Computed values

hydrogen-passivated silicon (001) 2×1 surface having SB steps without rebonded edge atoms, reaction SnH4(g) + H* → SnH3* + H2(g) (exchange with a surface group; the molecule's Sn atom gives one of its own H atoms to the leaving group, and takes the surface's) at a surface Si atom at a step's edge, 4.73 nm² surface cell by r2SCAN+rVV10 => length of the new Sn-Si bond in the product 2.59 Å, length of the new Sn-H bond in the product 1.71 Å